amorphous phase of In-Ga-Zn-O with 2:1:1 cation stoichiometry, O atom (bonded to 3 In and 1 Zn; 3.18 Å from the defect) at an O vacancy with one H 2.1 Å away (charge -1; as H on metal; the missing O was bonded to 2 Ga and 1 Zn; the metals nearest to the vacant site are Ga at 1.6 Å, Zn at 1.9 Å, Ga at 1.9 Å, Ga at 2.7 Å and Zn at 3.4 Å) by r2SCAN (remark: not checked against measurements; a learned potential made the glass; it may ionize in a larger cell; metals trap two of the electrons, and in HSE06 such forms are almost never as stable as charge +1; without the cell's charged background, about 0.2 eV higher per unit of positive charge; with the core hole its sign may differ) => initial-state chemical shift of the O 1s binding energy from its mean in the defect-free film 0.14 eV, ΔE_B(O 1s, initial state) with respect to the same site in the defect-free cell 0.12 eV
amorphous In-Zn oxide (In:Zn = 2:1), O atom (bonded to 4 In; 2.85 Å from the defect) at an O vacancy holding two H (charge 0; as two H on metals; the missing O was bonded to 3 In and 1 Zn; nearest metals In at 2.0 Å, In at 2.1 Å, In at 2.4 Å, Zn at 2.7 Å and In at 3.3 Å) by r2SCAN (remark: not checked against measurements; a learned potential made the glass; with the core hole its sign may differ) => initial-state chemical shift of the O 1s binding energy from its mean in the defect-free film -0.12 eV, ΔE_B(O 1s, initial state) with respect to the same site in the defect-free cell 0.09 eV
amorphous InZnO_x (In/Zn = 1/1), O atom (bonded to 3 In; 3.22 Å from the defect) at an O vacancy holding two H (charge +2; as one H on metal and a hydroxyl; the missing O was bonded to 3 In and 1 Zn; nearest metals Zn at 1.8 Å, In at 2.2 Å, In at 2.3 Å, In at 2.8 Å and In at 3.0 Å) by r2SCAN (remark: not checked against measurements; a learned potential made the glass; without the cell's charged background, about 0.2 eV higher per unit of positive charge; with the core hole its sign may differ) => initial-state chemical shift of the O 1s binding energy from its mean in the defect-free film -0.11 eV, ΔE_B(O 1s, initial state) with respect to the same site in the defect-free cell 0.13 eV
amorphous InGaO_x (In/Ga = 1/2), O atom (bonded to 3 Ga; 2.82 Å from the defect) at an O vacancy with one H 4.3 Å away (charge +1; as H on metal; the missing O was bonded to 1 In and 2 Ga; the metals nearest to the vacant site are Ga at 1.9 Å, In at 2.0 Å, Ga at 2.3 Å, In at 2.9 Å and Ga at 3.5 Å) by r2SCAN (remark: not checked against measurements; a learned potential made the glass; without the cell's charged background, about 0.2 eV higher per unit of positive charge; with the core hole its sign may differ) => initial-state chemical shift of the O 1s binding energy from its mean in the defect-free film 0.58 eV, ΔE_B(O 1s, initial state) with respect to the same site in the defect-free cell 0.58 eV
amorphous phase of In-Ga-Zn-O with 5:1:6 cation stoichiometry, O atom (bonded to 1 In and 2 Zn; to 1 In and 3 Zn without the defect; 2.79 Å from the defect) at an O vacancy (charge 0; the missing O was bonded to 2 In and 1 Ga; nearest metals In at 1.6 Å, Ga at 1.7 Å, In at 2.4 Å, Zn at 3.3 Å and In at 3.6 Å) by r2SCAN (remark: not checked against measurements; a learned potential made the glass; it may ionize in a larger cell; with the core hole its sign may differ) => initial-state chemical shift of the O 1s binding energy from its mean in the defect-free film -0.36 eV, ΔE_B(O 1s, initial state) with respect to the same site in the defect-free cell -0.24 eV
glassy Ga2O3, O atom (bonded to 3 Ga; 2.74 Å from the defect) at an O vacancy (charge +2; the missing O was bonded to 4 Ga; nearest metals Ga at 2.1 Å, Ga at 2.2 Å, Ga at 2.3 Å, Ga at 2.5 Å and Ga at 3.4 Å) by r2SCAN (remark: not checked against measurements; a learned potential made the glass; without the cell's charged background, about 0.2 eV higher per unit of positive charge; with the core hole its sign may differ) => initial-state chemical shift of the O 1s binding energy from its mean in the defect-free film 1.05 eV, ΔE_B(O 1s, initial state) with respect to the same site in the defect-free cell 0.42 eV
amorphous InGaO_x (In/Ga = 1/1), O atom (bonded to 3 In and 1 Ga; 2.86 Å from the defect) at an O vacancy holding one H (charge -1; as H on metal; the missing O was bonded to 2 In and 2 Ga; nearest metals Ga at 1.9 Å, In at 2.1 Å, In at 2.2 Å, Ga at 2.3 Å and Ga at 3.6 Å) by r2SCAN (remark: not checked against measurements; a learned potential made the glass; metals trap two of the electrons, and in HSE06 such forms are almost never as stable as charge +1; without the cell's charged background, about 0.2 eV higher per unit of positive charge; with the core hole its sign may differ) => initial-state chemical shift of the O 1s binding energy from its mean in the defect-free film -0.25 eV, ΔE_B(O 1s, initial state) with respect to the same site in the defect-free cell 0.21 eV
amorphous InGaO_x (In/Ga = 2/1), O atom (bonded to 4 In; to 3 In without the defect; 1.98 Å from the defect) at interstitial H (charge -1; as a hydroxyl; nearest metals Ga at 2.4 Å, In at 2.5 Å, In at 2.7 Å, In at 2.9 Å and In at 3.0 Å) by r2SCAN (remark: not checked against measurements; a learned potential made the glass; the structure isn't a minimum in HSE06; it may ionize in a larger cell; metals trap two of the electrons, and in HSE06 such forms are almost never as stable as charge +1; without the cell's charged background, about 0.2 eV higher per unit of positive charge; with the core hole its sign may differ) => initial-state chemical shift of the O 1s binding energy from its mean in the defect-free film -0.32 eV, ΔE_B(O 1s, initial state) with respect to the same site in the defect-free cell 0.07 eV